| formula | symmetry | case | observed | theory | remark | result |
|---|---|---|---|---|---|---|
| HfIn2Cl2Br4 | No. 12 | (001) facet, 17.9 Å thick | - | HISS+SOC | - | ionization potential 7.26 eV |
| NiMoB2 | No. 11 | - | - | DFT (LDA) | - | density of states within about 0.2 eV of the Fermi level 0.259 states/eV per atom |
| Hf2ZrS2Se4 | C2/m | - | - | r2SCAN+D3(BJ) | - | energy of formation -1.67 eV per atom |
| ScInCrF6 | C2 | neutral F interstitial, 27-atom cell, from the pure elements | - | optPBE-vdW | doubtful: it includes the strain energy of another functional's geometry | defect formation energy -3.72 eV |
| Ga2InAs3 | No. 20 | (110) facet, 5.5 Å thick | - | DFT-PBEsol | - | ionization potential 4.50 eV |
| Ru4FeAl5 | P4/mmm | (110) surface, 4.2 Å film | - | DFT-PBEsol | - | density of states within about 0.2 eV of the Fermi level 1.112 states/eV per atom; spin polarisation near the Fermi level 4.30 %; largest spin moment on one atom 2.225 μB |
| Zn3Hg3Se2Te4 | No. 8 | Se_Te^0 center (next to 3 Hg and 1 Zn), relative to the pure elements, supercell of 36 atoms | - | DFT-r2SCAN | - | defect formation energy -0.25 eV |
| NiBa3S4 | No. 167 | - | - | DFT-r2SCAN | - | largest spin moment on one atom 1.142 μB |
| stannite SnCdCu2S4 | - | Fe_Cu center, 1-in-8 replacement | - | DFT-PBEsol | - | net spin moment of the cell 3.074 μB; largest spin moment on one atom 2.629 μB |
| Ca2BiF | P21/c | (100) surface, 8.8 Å film | - | DFT-HSE06 | - | surface energy 0.47 J/m² |
| GeS2 | No. 137 | In_Ge center, 1-in-18 replacement | undoped GeS2 (amorphous, glass): optical gap = 3.2 eV (approximate) | rVV10 | - | theoretical widest gap near the Fermi level 0.689 eV; theoretical gap between filled and empty levels 0.000 eV |
| O3-MoLiO2 | - | - | - | DFT-PBEsol | - | theoretical band gap 0.00 eV |